## Au₂InSn, thin film exposing the (112̄0) face, thickness t ≈ 8 Å (ordered-cell indices), Al substitution at the outermost In sites
r²SCAN results
theoretical band gap: 0.0 eV

## ScCr5 in C2/m
MS-PBEl results
theoretical band gap: 0.0 eV

## RuPd2NiGe2 in P42/nmc, (100) surface, 7.3 Å film
HSE results
theoretical band gap: 0.0 eV

## BaYLiSe₃ in P2₁/m
RS-DDH results
theoretical band gap: 2.4 eV

## AgInSeTe(010) slab in Cc, t_film = 4.4 Å
GGA-PBEsol results
theoretical band gap: 1.7 eV

## Nb₄Mo₃Cr(110) slab in P4/mmm, t_film = 9.0 Å
SOGGA results
theoretical band gap: 0.0 eV

## ZrNiAl in P-62m, (10-10) surface, 11.8 Å film
r²SCAN results
theoretical band gap: 0.0 eV

## ThSe₂Cl₂ in C2/m, 2D form, 3-layer stack
rVV10 results
theoretical band gap: 1.0 eV

## SrCuZnGe2 in P4/nmm
HSE results
theoretical band gap: 0.0 eV

## La₂GeI₂ in R3̄m, 2D form, thickness 1 layer
r2SCAN+D3(BJ) results
theoretical band gap: 0.7 eV

## MgS2 in R-3m, (11-20) surface, 9.8 Å film
WC results
theoretical band gap: 1.0 eV

## Cs₂PbCl₂At₂(100) slab in I4/mmm, t_film = 11.3 Å
HSE results
theoretical band gap: 3.3 eV

## Ag₄Cu, thin film exposing the (0001) face, t_film ≈ 11 Å, surface ∥ parent {111}_cubic, outermost Ag → Au
HSE results
theoretical band gap: 0.0 eV

## IrPtGe₄, thin film exposing the (110) face, ca. 8 Å thick
HSE results
theoretical band gap: 0.0 eV

## Ga₃AlBAs₅(010) slab in Cm, t_film = 7.7 Å
HSE results
theoretical band gap: 1.4 eV

## orthorhombic CaPbO₃(100) slab, t_film = 8.9 Å
MS-B86bl results
theoretical band gap: 1.0 eV

## SrCaZnN2 in I4mm
HISS results
theoretical band gap: 2.3 eV

## W4Ni3 in Cm, (010) surface, 6.6 Å film
HSE results
theoretical band gap: 0.0 eV

## TiRhAs, thin film exposing the (110) face, roughly 8 angstroms thick, using the ordered phase's crystallographic axes
WC results
theoretical band gap: 0.2 eV

## LaYPd₂In₄(010) slab in Amm2, t_film = 11.4 Å
HSE results
theoretical band gap: 0.0 eV

## In₂Al₃PAs₄(010) slab in Cm, t_film = 6.1 Å
HSE12 results
theoretical band gap: 1.3 eV

## Te(0001) slab in P3₁21, t_film = 9.9 Å
HSE results
theoretical band gap: 0.0 eV
experiment: bulk Te (P3121): band gap 0.34 eV (298 K)

## Y₄Mn₃Re₃Ni₂Si₈ in I4̄2m
GGA-PBEsol results
theoretical band gap: 0.0 eV

## V₈Sn(101) slab in I4/mmm, t_film = 8.6 Å
HSE results
theoretical band gap: 0.0 eV

## Hf₃MnIr₂(110) slab in P4/mmm, t_film = 6.9 Å
HSE03 results
theoretical band gap: 0.0 eV

## MgNbPt₂(110) slab in P4/mmm, t_film = 4.0 Å
HSE results
theoretical band gap: 0.0 eV

## Y₄N₃(100) slab in I4/mmm, t_film = 12.2 Å
HSE results
theoretical band gap: 0.0 eV

## corundum-type In₂O₃(0001) slab in R3̄c, t_film = 4.9 Å
GW (G0W0 from r2SCAN) results
theoretical band gap: 3.2 eV
experiment: bulk In2O3 (corundum type, R-3c): band gap 3.0 eV (approximate)

## HfMoO₄(100) slab in Cmmm, t_film = 10.0 Å
GGA-PBEsol results
theoretical band gap: 0.0 eV

## CdZn₄Se₄Te(112̄0) slab in R3m, t_film = 6.1 Å
GGA-PBEsol results
theoretical band gap: 1.8 eV

## TiZrSeTe3 in P1
rVV10 results
theoretical band gap: 0.0 eV

## CoNi3 in I4/mmm
HSE results
theoretical band gap: 0.0 eV